Calculated properties

Formula  Space group  Case  Functional  Remark  Result
CaRu4Ge6  I-42m  (001) surface, 9.1 Å film  PBEsol  -  mean NN distance 2.479 Å; slab thickness d between the centres of the outermost atoms 8.113 Å; closest atom–atom distance 2.401 Å
Ta3V2C5  C2/m  (100) slab, 17.7 Å film  r2SCAN  -  mean NN distance 2.067 Å; slab thickness d between the centres of the outermost atoms 16.54 Å; closest atom–atom distance 1.908 Å
MgCdHg3Te5  Imm2  (010) surface, 9.2 Å film  r2SCAN  -  mean NN distance 2.780 Å; slab thickness d between the centres of the outermost atoms 7.503 Å; closest atom–atom distance 2.748 Å
MgPt2Al  P4/mmm  (110) slab, 8.2 Å film  r2SCAN  -  mean NN distance 2.609 Å; slab thickness d between the centres of the outermost atoms 6.543 Å; closest atom–atom distance 2.483 Å
SrRu2O6  P6_3/mcm  (10-11) slab, 8.3 Å film  PBEsol  -  mean NN distance 1.902 Å; slab thickness d between the centres of the outermost atoms 8.884 Å; closest atom–atom distance 1.715 Å
FeCo2B  Pnma  (010) slab, 13.0 Å film  PBEsol  -  mean NN distance 2.015 Å; slab thickness d between the centres of the outermost atoms 12.05 Å; closest atom–atom distance 1.959 Å
NbPd2  I4/mmm  (100) slab, 5.0 Å film  r2SCAN  -  mean NN distance 2.630 Å; slab thickness d between the centres of the outermost atoms 3.364 Å; closest atom–atom distance 2.501 Å
Ge4SeTe3  P2/c  (110) surface, 10.4 Å film  r2SCAN  doubtful: the cells may differ in a second way, such as a distortion that only some of them made, so their differences needn't come from the stated change  mean NN distance 2.669 Å
Sr2CaIn2As4  C2/m  (110) slab, 8.1 Å film  PBEsol  -  mean NN distance 2.726 Å; slab thickness d between the centres of the outermost atoms 7.513 Å; closest atom–atom distance 2.484 Å
SrHgO2  -  (11-20) slab, about 12 Å thick, with Mg for the outermost Hg  PBEsol  -  mean NN distance 2.051 Å; separation of the outermost nuclei along the surface normal 9.236 Å; first-neighbor distance from a substitutional site to the film's host atoms 1.825 Å
CaZn2Sb2  Amm2  (110) surface, 12.2 Å film  PBEsol  -  mean NN distance 2.702 Å; slab thickness d between the centres of the outermost atoms 11.47 Å; closest atom–atom distance 2.520 Å
BaPt2Sb2  C2/m  (110) surface, 4.8 Å film  r2SCAN  -  mean NN distance 2.740 Å; slab thickness d between the centres of the outermost atoms 2.796 Å; closest atom–atom distance 2.646 Å